Simulation summary

Calculations on Sr2Cu5Al5 in Amm2 with r2SCAN meta-GGA yield a signed spin polarisation of the current (majority +, minority −) of 0.00 %, a lowest Drude plasma frequency in any crystal direction of 3.16 eV, a maximum plasma frequency over all directions of 3.47 eV, a ρ0λ of 23.5 10⁻¹⁶ Ω m², a best-axis resistivity scaling figure of merit ρ0 × λ of 21.8 10⁻¹⁶ Ω m² and a resistivity–mean free path product along the least favorable axis of 25.8 10⁻¹⁶ Ω m².
With r2SCAN+U, we obtain for CaLaMnNbO6 in Pc a bulk modulus of 150 GPa.
Calculations on a (010)-oriented surface of PbZrO3 (lead zirconium oxide) in Amm2, no. 38 with r2SCAN meta-GGA yield a surface energy of 1.16 J/m².
Calculations on a (01-15)-oriented Cu3IrMg2 surface in R-3m, no. 166 with r2SCAN meta-GGA yield a workfunction of 4.22 eV.